DFT results

[LAK on r²SCAN geometries] non-crystalline InGaZnO₄, In atom (bonded to 5 O; 3.75 Å from the defect) at an O vacancy (charge 0; the missing O was bonded to 2 In and 1 Ga; nearest metals Ga at 1.7 Å, In at 1.9 Å, In at 2.7 Å, In at 3.5 Å and In at 3.6 Å) (remark: such values missed their lab check, which had only other elements; a learned potential made the glass): QCC C_Q for In-115 = -170 MHz